Calculated properties

When CaF$_{2}$ in Fm-3m, #225 ((001) biaxial strain, ε = +4.5%) is calculated with GGA-PBEsol, the lowest optical phonon at the zone centre (negative if imaginary) is 204.4 cm⁻¹. In the lab, AuGa2 (Fm-3m) shows an electron–phonon coupling constant of 0.442 (fluorite, single crystal, by McMillan's formula, from measured Tc, assuming mu* = 0.1). We ran GGA-PBEsol on fluorite-type AuGa$_{2}$ and found that its lowest optical phonon at the zone centre (negative if imaginary) is 142.5 cm⁻¹, its electron-phonon coupling constant λ is 0.517 and its electrons' mean free path at 300 K is 11.42 nm. We ran r²SCAN on TiMoSi in P3m1 and found that its lowest optical phonon at the zone centre (negative if imaginary) is 150.4 cm⁻¹. We ran PET-OMAD-S (machine-learned potential) on Zn$_{2}$Pb in Fm-3m, #225 and found that its lowest optical phonon at the zone centre (negative if imaginary) is 99.64 cm⁻¹.